[r²SCAN] iron(III) oxyfluoride in Pmn21, No. 31: mean altermagnetic splitting = 0.096 eV, lead of the best altermagnetic order over the best other = 25.6 meV per magnetic atom